According to SCAN+rVV10, delafossite LaCuO2 in R-3m (-1.2% biaxial strain in the (0001) plane) has a strain energy of 3.247 meV atom⁻¹ and an average in-plane normal stress (+ tensile, − compressive) of -2.385 GPa.